α-aluminum(III) oxide (space group R3̄c), indium-on-aluminum substitution, charge -1, spin 1/2, about C3 symmetry, nucleus: O with 4 Al at 1.80 to 2.03 Å, 4.23 Å from the atom with the most spin, mean of 3 alike
functional: r2SCAN on HSE06 geometries
remark: this charge is never the stable one; the sign means little, as η is near 1
quadrupole coupling eQVzz/h of ¹⁷O: -2.18 MHz

amorphous mixed oxide of indium, gallium and zinc in the atomic proportions 3:1:2, In atom (neighbours O at 2.05, 2.13 and 2.18 Å; nearest metal Zn at 2.91 Å; 1.82 Å from the defect) with the most spin in its sphere at an O vacancy (charge +1; the missing O was bonded to 1 In, 2 Ga and 1 Zn; nearest metals In at 1.8 Å, Ga at 2.1 Å, Zn at 2.1 Å, Ga at 2.2 Å and In at 3.8 Å)
functional: DFT (r2SCAN)
remark: not checked against measurements; a learned potential made the glass; it may ionize in a larger cell; this method's Ga and In couplings were 30 to 70% too small in two measured radicals; the isotropic part lacks core polarization; this form is never the stable one in HSE06
isotropic ¹¹⁵In hyperfine coupling: 5166 MHz
principal ¹¹⁵In hyperfine value (smallest in size): 5087 MHz
principal ¹¹⁵In hyperfine value (middle in size): 5089 MHz
principal ¹¹⁵In hyperfine value (largest in size): 5323 MHz

gas-phase reaction Mo(NEt2)6 → Mo(NHEt)(NEt2)5 + C2H4
functional: transition-state theory on ωB97M-V//PBE0-D3(BJ)
remark: not checked against measurements; the program warned about an electronic state; a species has a lower, rearranged form
log10 of the high-pressure rate constant in s⁻¹ (200 °C): -16.3
log10 of the high-pressure rate constant in s⁻¹ (300 °C): -11.0
log10 of the high-pressure rate constant in s⁻¹ (400 °C): -7.3

Ta₂C (ditantalum carbide) (space group P3̄m1), Ru dissolved, rich limits set by the pure elements or spontaneous vacancies, ignoring other compounds
functional: PBEsol on r2SCAN geometries
remark: the same calculation in r2SCAN missed its lab check; this route is in doubt
equilibrium activation energy of diffusion by Ta vacancies, from its most stable site (Ta-rich): 8.20 eV
equilibrium activation energy of diffusion by Ta vacancies, from its most stable site (C-rich): 7.20 eV

clean Ru(0001) single-crystal surface, ordered monolayer of the carboxylic acid C12H24O3 (R-COOH → RCOO* + ½ H2, R = 11-hydroxyundecyl)
functional: optB88-vdW on rev-vdW-DF2 geometries
remark: this kind of calculation missed its lab check
packing density with the lowest energy per molecule (out of 3.97, 4.54 and 5.29): 4.54 molecules/nm²

Ir(CH2CCH2)(CO)3 adsorbed on Ir(211)
functional: RPBE//rev-vdW-DF2
remark: the same calculation in rev-vdW-DF2 missed its lab check; some starts fell apart, so it may be short-lived
formation energy (against Ir(s), CH4(g), H2O(g) and H2(g)): 7.70 eV

lanthanum-doped wurtzite Al₀.₇₅Sc₀.₂₅N (16.7% of cation sites), (0001) film at +2% biaxial strain, one quasi-random Al28Sc12La8N48 cell, single domain
functional: DFT (LDA)
remark: the same calculation in r2SCAN+rVV10 missed its lab check
piezoelectric constant d33,f of a clamped film (along its normal): 17.95 pm/V

SiH₃SiH₂ on F-precovered Mo(110) (10.7 F/nm²), 1.12 nm² cell
functional: RPBE//rev-vdW-DF2
remark: the same calculation in rev-vdW-DF2 missed its lab check on clean surfaces; the layer rearranges into a higher form than its reference, and a lower one may exist; the layer has a lower arrangement that the search missed
formation energy (against SiH4(g) and H2(g)): -1.30 eV
change in adsorption energy from the clean surface (positive if weaker): 0.29 eV